Simulation summary

1. gaseous IrHCl2⁻, doublet, anion of: dichlorohydridoiridium: ωB97X-D3(BJ) Hirshfeld charge on the Ir atom -0.16 e, Hirshfeld charge on the H atom -0.05 e, Hirshfeld charge on each Cl atom -0.40 e, Hirshfeld spin population on the Ir atom 0.86, Hirshfeld spin population on the H atom -0.01, Hirshfeld spin population on each Cl atom 0.07
2. oxygen-deficient Al-doped rutile TiO2 (2 Ti-site Al and 1 O vacancy in 8 f.u.), (100) epilayer, 0% biaxial strain, most stable atomic arrangement identified, sp. gr. Cm: DD-PBE0 on r2SCAN+rVV10 geometries (remark: not checked against measurements) calculated band gap 3.78 eV
3. O-vacancy defect near the interface between Al2O3 and GaN(0001), 0.8 Å into the amorphous Al2O3 from interface 1, the Ga face, (0001), of GaN against Al2O3, total charge +2, reaction: H in the O vacancy + H on a nearby anion → the vacancy + H2: HISS (remark: one path at one site in one model; not checked against measurements) forward barrier 1.85 eV, reverse barrier 0.60 eV, reaction energy (final less initial state) 1.25 eV
4. O_i in amorphous Ga2O3, peroxo species when q = 0, r(O–Ga) = 1.97, 2.01 Å and, for the partner atom, r(O′–Ga) = 1.88, 2.12 Å: HSE06 (relaxed in HSE06) (remark: a learned potential made the glass; not checked against measurements, and a related check on crystals missed; one site in one model) transition level below conduction band (0/-1) 1.32 eV, transition level below conduction band (-1/-2) 2.36 eV, transition level above valence band (0/-2) 1.86 eV, transition level above valence band (0/-1) 2.38 eV, transition level above valence band (-1/-2) 1.34 eV
5. gas-phase reaction SiI4 → SiI3 + I: a collision-limit estimate on PBE0-D3(BJ) (remark: not checked against measurements) log10 of an upper bound on the high-pressure rate constant in s⁻¹ (200 °C) -11.2, log10 of an upper bound on the high-pressure rate constant in s⁻¹ (300 °C) -6.1, log10 of an upper bound on the high-pressure rate constant in s⁻¹ (400 °C) -2.6
6. silanol-terminated SiO2 (α-cristobalite, (101) face) with 4.9 single ≡Si–OH sites per nm², Ga atom (in C6H19GaHfN3O2; bonded to 2 O, and to 2 O of the surface) of the adsorbed product of the step Ga-O-H* + Hf(NMe2)4 → Ga-O-Hf(NMe2)3* + HNMe2 (earlier: GaMe3 binds at O-H and loses Me as CH4, then H2O replaces the grafted group's Me with OH, releasing CH4 (twice)), coverage = 0.61/nm2: HSE06 ΔSCF on r2SCAN+rVV10 geometries (remark: its lab check passed, but had no case like this; its calibration, in a metal, may not carry over; the product may have lower forms) core-level Ga 2p3/2 binding energy (from the vacuum level of the adsorbate-free surface, calibrated to one measured line) 1123.85 eV
7. amorphous InGaZnO4, H on metal at an O vacancy holding two H (charge 0): LAK on r2SCAN geometries (remark: such values missed their lab check, which had only other elements; a learned potential made the glass; some sites aren't minima in HSE06; some sites include a lasting rearrangement of the glass) size of the quadrupole coupling C_Q of ²H (mean over the 6 sites where it's bonded to 1 In and 1 Zn) 0.060 MHz, size of the quadrupole coupling C_Q of ²H (mean over the 5 sites where it's bonded to 2 Zn) 0.062 MHz
8. SiC (F-43m, no. 216), phosphorus replacing silicon at the intrinsic stacking fault on the (111) plane, in the q = +1 charge state: r2SCAN (VASP) (remark: not checked against measurements; uncertain by about 0.01 eV from the potential step across the fault) segregation energy (on the site nearest the fault plane, negative if bound, from the side of the polar fault on which the guest's energy is lower) 0.160 eV, segregation energy (on the lowest site near the fault, negative if bound, from the side of the polar fault on which the guest's energy is lower) 0.023 eV
9. amorphous oxide with a metal composition of In:Ga:Zn = 5:1:3, O atom (bonded to 3 In and 1 Zn; 3.83 Å from the defect) at interstitial H (charge +1; as a hydroxyl; nearest metals In at 2.5 Å, In at 2.6 Å, In at 2.7 Å, In at 2.7 Å and In at 3.0 Å): r2SCAN meta-GGA (remark: not checked against measurements; a learned potential made the glass; without the cell's charged background, about 0.2 eV higher per unit of positive charge; with the core hole its sign may differ) initial-state O 1s binding-energy shift (relative to its element's mean in the defect-free film) 0.13 eV, initial-state O 1s binding-energy shift (relative to the same atom without the defect) 0.02 eV
10. the Σ13 (510)[001] symmetric tilt grain boundary in bcc Mo: DFT (PBEsol) (remark: not checked against measurements) work of separation 5.17 J/m²
11. aqueous [La(C2H4O7P2)(H2O)5]⁻, distorted dodecahedral, singlet, ligand bound by 3 phosphoryl O, protonated at alcohol O; ligand, in any protonation state: 1-hydroxyethane-1,1-diphosphonate: ωB97M-V/SMD//B3LYP-D4 with no outer waters lowest Wiberg bond order from La to the ligand's phosphoryl O 0.28, highest Wiberg bond order from La to the ligand's phosphoryl O 0.38, lowest Wiberg bond order from La to water 0.22, highest Wiberg bond order from La to water 0.26
12. gas-phase reaction Pt(MeCp)Me3 + H2O → PtMe3(OH) + MeCpH: PBE0-D3(BJ) magnitude of the transition state's imaginary frequency 568 cm-1, O-H distance in the transition state (breaking bond) 1.437 Å, Pt-C distance in the transition state (breaking bond) 3.175 Å, C-H distance in the transition state (forming bond) 1.229 Å, Pt-O distance in the transition state (forming bond) 2.092 Å
13. wurtzite Al0.75Sc0.25N with 50% Ga on the cation sublattice, fully relaxed Ga24Sc12Al12N48 supercell, one special quasi-random structure: DFT (PBEsol) (remark: the same calculation in r2SCAN+rVV10 missed its lab check) optical permittivity perpendicular to c 5.81, optical permittivity along c 6.03
14. Al/Ni-terminated NiAl(110) with one outermost Al atom replaced by Si: BEEF-vdW on rescaled rev-vdW-DF2 geometries (remark: the same calculation in rev-vdW-DF2 missed its lab check on pure metals) substitution energy (Si taken from solid Si, Al returned to solid Al) 0.16 eV, segregation energy (from the like site 4.2 Å deep, negative if this site is favored) -0.26 eV
15. low-k organosilicate glass (SiCOH) with a 1:1 CH3:Si ratio (Si22C22O33H66 supercell), reaction Si-O + H2O → Si-OH + H-O of one molecule with one Si-O bond, minimum from a search over such bonds: rev-vdW-DF2 on r2SCAN+rVV10 geometries (remark: the same calculation in r2SCAN+rVV10 missed its lab check on reaction energies; the glass is a bond-switching model) reaction energy (from the free gas and the empty glass, negative if favourable) -0.56 eV
16. aminated monoclinic HfO2(001), with 3.8 bridging NH2 and 3.8 bridging OH per nm², inhibitor layer of butanethiol (bound by BuSH + NH2* → C4H9S* + NH3), 1.06 nm² cell: HSE06-D3(BJ)//r2SCAN+rVV10 (remark: r2SCAN+rVV10 missed its lab check on layers' densities and losses; the slab has a lower form) reaction energy per added molecule (from 0 to 0.9 per nm²) -0.44 eV, reaction energy per added molecule (from 0.9 to 1.9 per nm²) -0.57 eV, reaction energy per added molecule (from 1.9 to 2.8 per nm²) -0.61 eV, reaction energy per added molecule (from 2.8 to 3.8 per nm²) -0.70 eV
17. bare Co(0001) versus methylated amorphous SiO2 (a model of SiOCH), with 2.8 Si-CH3 and 1.4 OH per nm², initial uptake of bis(ethylcyclopentadienyl)ruthenium after the inhibitor ethanol (100 Pa; a full layer wherever it stays), precursor at 10 Pa: transition-state theory on rev-vdW-DF2//r2SCAN+rVV10 (no better than guessing on published processes) (remark: this method missed its lab check on sticking probabilities; first steps on ideal surfaces, not a film's selectivity; one patch of a glass that a learned potential made; the slab may have a lower form; this approach missed its lab check on selectivity; uptake on Co(0001) is rough; uptake on SiOCH is rough) log10 of the uptake rate on Co(0001) over that on SiOCH (250 °C) -8.4, log10 of the uptake rate on Co(0001) over that on SiOCH (350 °C) -7.8
18. BCl2(ads) on Ir(111): RPBE//rev-vdW-DF2 (remark: the same calculation in rev-vdW-DF2 missed its lab check) formation energy (against HCl(g), BH3(g) and H2(g)) -2.19 eV
19. gas-phase negative ion formation via e⁻ + CHClBrI → CHClI⁻ + Br: ωB97M-V//ωB97X-D3(BJ) (remark: not checked against measurements) thermochemical threshold energy at 0 K 0.79 eV
20. gas-phase reaction In(NMe2)3 + NH3 → In(NH2)(NMe2)2 + HNMe2: ωB97M-V//PBE0-D3(BJ) (remark: not checked against measurements) reaction enthalpy at 298 K -6.3 kJ/mol, Gibbs energy of reaction at 298 K and 1 bar -20 kJ/mol, Gibbs energy of reaction at 500 K and 1 bar -30 kJ/mol, Gibbs energy of reaction at 700 K and 1 bar -41 kJ/mol
21. hydrogenated silicon nitride glass (SiN:H, H atomic fraction 20%) represented by Si44N62H26, one Xe atom, saddle-point configuration at the bottleneck of a single glass model, ring made of 7 Si and 7 N, centered 1.38 Å from the nearest atom of the undeformed glass, closest gas–glass pair Xe–H at 2.28 Å: r2SCAN+rVV10 (remark: the glass is a bond-switching model; bonds of the glass change) harmonic wavenumber of the guest with the glass held still (highest mode) 210 cm-1, harmonic wavenumber of the guest with the glass held still (2nd highest mode) 140 cm-1
22. clean ruthenium (0001) surface, reaction HfI4 → HfI3* + I*, 1.01 nm² surface unit cell: rev-vdW-DF2//r2SCAN+rVV10 (remark: r2SCAN+rVV10 missed its lab check on barriers; other bonds change too) activation barrier (from the adsorbed state) 0.08 eV, transition-state energy (relative to the separated reactants) -4.93 eV
23. dissociation of adsorbed CH2C into CHC* and H* on Si-terminated Mo3Si(110): harmonic transition-state theory on rev-vdW-DF2 (remark: this method missed its lab check on barriers) log10 of the forward rate constant in s⁻¹ (200 °C) 2.7, log10 of the forward rate constant in s⁻¹ (300 °C) 4.5, log10 of the forward rate constant in s⁻¹ (400 °C) 5.8, log10 of the backward rate constant in s⁻¹ (300 °C, per site at unit coverages) 8.8
24. Hf0.5Zr0.5O2, tetragonal, S.G. P42/nmc, cation sites 3.12% La and 3.12% Ta, fully relaxed Hf15Zr15LaTaO64 supercell, one special quasi-random structure: DFT (PBEsol) (remark: not checked against measurements) calculated band gap (counting any defect levels) 3.93 eV
25. gas-phase dissociation SiMe2(OSiMe3) → SiMe(OSiMe3) + CH3: PBE0-D3(BJ)//ωB97X-D3(BJ) (remark: not checked against measurements) bond dissociation energy at 0 K 2.45 eV
26. adsorbed Cp layer on the Al-terminated Al3Ti(110) surface, 1.4 nm² surface supercell: rev-vdW-DF2 work function (0.7 per nm²) 4.23 eV, mean Bader charge per adsorbate (0.7 per nm²) -0.75 e, work function (1.4 per nm²) 4.21 eV, mean Bader charge per adsorbate (1.4 per nm²) -0.76 e, work function (2.1 per nm²) 4.24 eV, mean Bader charge per adsorbate (2.1 per nm²) -0.76 e
27. clean Si(001)-2×1, strained by −3.0% in its plane, reaction Sb (second layer) + Si (top layer) → Sb (top layer) + Si (second layer) (direct exchange between the top two layers; the two bonded atoms swap places directly, with no adatom or vacancy to help), 2.22 nm² cell: HSE06-D3(BJ)//r2SCAN+rVV10 (remark: not checked against measurements) activation barrier 0.75 eV, reverse barrier 1.99 eV, overall barrier (largest rise from any state to a later one) 0.75 eV
28. F_O defect in a-In-Zn-O (In/Zn = 5/1), O site, first coordination shell in the undefected structure: 3 In at 2.04, 2.11, 2.15 Å: DD-PBE0 (remark: a learned potential made the glass; not checked against measurements; one site in one model; includes a lasting rearrangement of the glass) transition level below conduction band (+1/-1) -1.48 eV
29. Ge–Si hydrolysis (cluster: Ge(SiH3)2(OH)-SiH3, model for: SiGe, reagent and solvent: water), in neat water with 3 additional explicit waters, direct route without adduct formation: ωB97M-V/C-PCM//B3LYP-D4 (remark: this method missed its lab check; the change with temperature is unreliable; ωB97M-V's barriers for Ge and SiGe are far above those from measured etch rates) log10 of the Eyring rate per bond in s⁻¹ (80 °C, in pure water) -13.7, log10 of the Eyring rate per bond in s⁻¹ (160 °C, in pure water) -10.3
30. HCN/HfSi(210) adsorption system (Si-terminated surface, crystal axes chosen so that b < c < a): RPBE//rev-vdW-DF2 (remark: the same calculation in rev-vdW-DF2 missed its lab check) adsorption energy (negative if bound) -0.96 eV, formation energy (against CH4(g), NH3(g) and H2(g)) 2.24 eV
31. alpha-GaN, Si dopant on a N site, total magnetic moment 1 μB for q = 0 and 0 μB for q = -1: r2SCAN meta-GGA mass-weighted displacement ΔQ between the charge states (0/-1) 1.54 amu^½ Å, largest displacement of an atom between the charge states (0/-1) 0.08 Å
32. formation of [Fe(CH4N2O)(H2O)5]³⁺ from [Fe(H2O)6]³⁺ and CH4N2O in water with loss of H2O, ligand, in any protonation state: urea: PBE0-D3(BJ)/SMD//B3LYP-D4 with no outer waters (remark: the same calculation in ωB97M-V/SMD missed its lab check; the method's mean absolute error on like measurements is 8.8 log units) log10 of the binding constant at 25 °C 4.9